Q: What does GGA-PBEsol give for the (11-20) surface plane of Ba4IrCuZn2 in P-6m2 (t_film = 11.1 Å)?
A: The workfunction is 2.6 eV.

Q: What does rev-vdW-DF2 give for an ultrathin sheet of NbS2 in R-3m (1-layer-thick film)?
A: The workfunction is 5.5 eV.

Task: estimate the HSE result for a thin (101)-oriented layer of TaRu3Ge2 (~11 Å thick, indexed on the ordered crystal's axes, outermost Ru replaced by Pt).
Answer: workfunction 5.1 eV

Task: estimate the AM05 result for the (010) surface of Mg2La3Pt2AuIn in Amm2 (19.7 Å film).
Answer: workfunction 2.0 eV

Task: estimate the LDA result for the (101) surface plane of Mg3IrAu2 in P4/mmm (t_film = 15.0 Å).
Answer: workfunction 4.2 eV

Task: estimate the WC result for the (101) surface plane of Rh2Co3 in I4/mmm (t_film = 10.3 Å).
Answer: workfunction 4.4 eV

Q: What does GGA-PBEsol give for the (010) surface plane of HfRhSi in Pnma (t_film = 7.8 Å)?
A: The workfunction is 4.5 eV.

Task: estimate the AM05 result for a thin (10-10)-oriented layer of La6In2Sb (~8 Å thick, indexed on the ordered crystal's axes, outermost In replaced by Ga).
Answer: workfunction 2.1 eV

Q: What does LDA give for the (100) surface plane of Ti2Pt3Zn in C2/m (t_film = 8.2 Å) (remark: doubtful)?
A: The workfunction is 4.0 eV.

Task: estimate the r²SCAN result for the (100) surface plane of SnHg3Se4 in I-42m (t_film = 9.4 Å).
Answer: workfunction 4.3 eV

Q: What does r2SCAN+D4 give for the (100) surface plane of AlAsO4 in P2_1 (t_film = 8.9 Å) (remark: doubtful: a missing or small moment may come from starting with too little spin, or none)?
A: The workfunction is 7.5 eV.

Task: estimate the MS-B86bl result for the (100) surface plane of BaNi3P2 in C2/m (t_film = 13.2 Å).
Answer: workfunction 3.0 eV